Calculated properties

| Formula | Functional | Remark | Energy of a surface-bond-breaking form relative to the ground-state intact form [eV] |
|---|---|---|---|
| 6-atom Pd nanocluster on bare Si-Co-Si-terminated CoSi2(111) | r2SCAN+rVV10 | this method missed its lab check; reactions weren't searched for, so a lower one may exist | 0.00 |